Simulation summary

gaseous GaMeEt, name: ethyl(methyl)gallium
functional: binary-encounter-Bethe (BEB) theory on Hartree-Fock orbitals with an ωB97M-V threshold
remark: not checked against measurements
electron-impact total ionization cross section (TICS) at 8 eV: 0.222 Å²
electron-impact total ionization cross section (TICS) at 10 eV: 0.636 Å²
electron-impact total ionization cross section (TICS) at 12 eV: 1.19 Å²
electron-impact total ionization cross section (TICS) at 15 eV: 2.26 Å²
electron-impact total ionization cross section (TICS) at 20 eV: 4.99 Å²
electron-impact total ionization cross section (TICS) at 30 eV: 8.66 Å²

gaseous SiMe3(NiPr2), name: (diisopropylamino)trimethylsilane
functional: binary-encounter-Bethe (BEB) theory on Hartree-Fock orbitals with an ωB97M-V threshold
remark: not checked against measurements
electron-impact total ionization cross section (TICS) at 8 eV: 0.0632 Å²
electron-impact total ionization cross section (TICS) at 10 eV: 0.467 Å²
electron-impact total ionization cross section (TICS) at 12 eV: 0.931 Å²
electron-impact total ionization cross section (TICS) at 15 eV: 3.02 Å²
electron-impact total ionization cross section (TICS) at 20 eV: 9.70 Å²
electron-impact total ionization cross section (TICS) at 30 eV: 19.6 Å²

gaseous PbMe, name: methyllead
functional: binary-encounter-Bethe (BEB) theory on Hartree-Fock orbitals with an ωB97M-V threshold
remark: not checked against measurements; too low, as an outer core shell is left out
electron-impact total ionization cross section (TICS) at 8 eV: 0.433 Å²
electron-impact total ionization cross section (TICS) at 10 eV: 1.35 Å²
electron-impact total ionization cross section (TICS) at 12 eV: 2.29 Å²
electron-impact total ionization cross section (TICS) at 15 eV: 3.38 Å²
electron-impact total ionization cross section (TICS) at 20 eV: 5.25 Å²
electron-impact total ionization cross section (TICS) at 30 eV: 7.28 Å²

gaseous MoCp2(OH), name: bis(cyclopentadienyl)(hydroxo)molybdenum
functional: binary-encounter-Bethe (BEB) theory on Hartree-Fock orbitals with an ωB97M-V threshold
remark: not checked against measurements; Hartree-Fock's electronic state may differ from DFT's
electron-impact total ionization cross section (TICS) at 8 eV: 0.474 Å²
electron-impact total ionization cross section (TICS) at 10 eV: 1.34 Å²
electron-impact total ionization cross section (TICS) at 12 eV: 3.05 Å²
electron-impact total ionization cross section (TICS) at 15 eV: 5.77 Å²
electron-impact total ionization cross section (TICS) at 20 eV: 11.4 Å²
electron-impact total ionization cross section (TICS) at 30 eV: 19.9 Å²

gaseous Ru(C4H6)(CO), name: (butadiene)(carbonyl)ruthenium
functional: binary-encounter-Bethe (BEB) theory on Hartree-Fock orbitals with an ωB97M-V threshold
remark: not checked against measurements; Hartree-Fock's electronic state may differ from DFT's
electron-impact total ionization cross section (TICS) at 8 eV: 0.0875 Å²
electron-impact total ionization cross section (TICS) at 10 eV: 0.564 Å²
electron-impact total ionization cross section (TICS) at 12 eV: 1.64 Å²
electron-impact total ionization cross section (TICS) at 15 eV: 3.52 Å²
electron-impact total ionization cross section (TICS) at 20 eV: 7.08 Å²
electron-impact total ionization cross section (TICS) at 30 eV: 12.5 Å²

gaseous RhCp(CO)(N2), name: carbonyl(cyclopentadienyl)(dinitrogen)rhodium
functional: binary-encounter-Bethe (BEB) theory on Hartree-Fock orbitals with an ωB97M-V threshold
remark: not checked against measurements; Hartree-Fock's electronic state may differ from DFT's
electron-impact total ionization cross section (TICS) at 8 eV: 0.194 Å²
electron-impact total ionization cross section (TICS) at 10 eV: 0.727 Å²
electron-impact total ionization cross section (TICS) at 12 eV: 1.67 Å²
electron-impact total ionization cross section (TICS) at 15 eV: 3.40 Å²
electron-impact total ionization cross section (TICS) at 20 eV: 7.06 Å²
electron-impact total ionization cross section (TICS) at 30 eV: 13.4 Å²

gaseous Mo(EtCp), name: (ethylcyclopentadienyl)molybdenum
functional: binary-encounter-Bethe (BEB) theory on Hartree-Fock orbitals with an ωB97M-V threshold
remark: not checked against measurements; Hartree-Fock's electronic state may differ from DFT's
electron-impact total ionization cross section (TICS) at 8 eV: 0.835 Å²
electron-impact total ionization cross section (TICS) at 10 eV: 1.89 Å²
electron-impact total ionization cross section (TICS) at 12 eV: 3.27 Å²
electron-impact total ionization cross section (TICS) at 15 eV: 5.48 Å²
electron-impact total ionization cross section (TICS) at 20 eV: 9.85 Å²
electron-impact total ionization cross section (TICS) at 30 eV: 16.0 Å²

gaseous Mg(NH2)(NEtMe), name: amido(ethylmethylamido)magnesium
functional: binary-encounter-Bethe (BEB) theory on Hartree-Fock orbitals with an ωB97M-V threshold
remark: not checked against measurements
electron-impact total ionization cross section (TICS) at 8 eV: 0.144 Å²
electron-impact total ionization cross section (TICS) at 10 eV: 0.707 Å²
electron-impact total ionization cross section (TICS) at 12 eV: 1.46 Å²
electron-impact total ionization cross section (TICS) at 15 eV: 3.00 Å²
electron-impact total ionization cross section (TICS) at 20 eV: 6.45 Å²
electron-impact total ionization cross section (TICS) at 30 eV: 11.4 Å²

gaseous Rh(Me-amd)(C2H4), name: (N,N'-dimethylacetamidinato)(ethylene)rhodium
functional: binary-encounter-Bethe (BEB) theory on Hartree-Fock orbitals with an ωB97M-V threshold
remark: not checked against measurements; Hartree-Fock's electronic state may differ from DFT's
electron-impact total ionization cross section (TICS) at 8 eV: 0.277 Å²
electron-impact total ionization cross section (TICS) at 10 eV: 0.949 Å²
electron-impact total ionization cross section (TICS) at 12 eV: 2.15 Å²
electron-impact total ionization cross section (TICS) at 15 eV: 4.58 Å²
electron-impact total ionization cross section (TICS) at 20 eV: 9.76 Å²
electron-impact total ionization cross section (TICS) at 30 eV: 17.6 Å²

gaseous AlMe(NEtMe), name: (ethylmethylamido)(methyl)aluminium
functional: binary-encounter-Bethe (BEB) theory on Hartree-Fock orbitals with an ωB97M-V threshold
remark: not checked against measurements
electron-impact total ionization cross section (TICS) at 8 eV: 0.261 Å²
electron-impact total ionization cross section (TICS) at 10 eV: 0.832 Å²
electron-impact total ionization cross section (TICS) at 12 eV: 1.55 Å²
electron-impact total ionization cross section (TICS) at 15 eV: 3.06 Å²
electron-impact total ionization cross section (TICS) at 20 eV: 6.76 Å²
electron-impact total ionization cross section (TICS) at 30 eV: 11.9 Å²

gaseous IrCp(SMe2), name: (cyclopentadienyl)(dimethyl sulfide)iridium
functional: binary-encounter-Bethe (BEB) theory on Hartree-Fock orbitals with an ωB97M-V threshold
remark: not checked against measurements; Hartree-Fock's electronic state may differ from DFT's; a ground state's spin is unsure
electron-impact total ionization cross section (TICS) at 8 eV: 0.667 Å²
electron-impact total ionization cross section (TICS) at 10 eV: 1.89 Å²
electron-impact total ionization cross section (TICS) at 12 eV: 3.75 Å²
electron-impact total ionization cross section (TICS) at 15 eV: 6.66 Å²
electron-impact total ionization cross section (TICS) at 20 eV: 12.3 Å²
electron-impact total ionization cross section (TICS) at 30 eV: 20.4 Å²

gaseous MoO2(Me-amd)2, name: bis(N,N'-dimethylacetamidinato)dioxomolybdenum
functional: binary-encounter-Bethe (BEB) theory on Hartree-Fock orbitals with an ωB97M-V threshold
remark: not checked against measurements; Hartree-Fock's electronic state may differ from DFT's
electron-impact total ionization cross section (TICS) at 8 eV: 0.0424 Å²
electron-impact total ionization cross section (TICS) at 10 eV: 0.545 Å²
electron-impact total ionization cross section (TICS) at 12 eV: 1.30 Å²
electron-impact total ionization cross section (TICS) at 15 eV: 3.56 Å²
electron-impact total ionization cross section (TICS) at 20 eV: 10.0 Å²
electron-impact total ionization cross section (TICS) at 30 eV: 20.7 Å²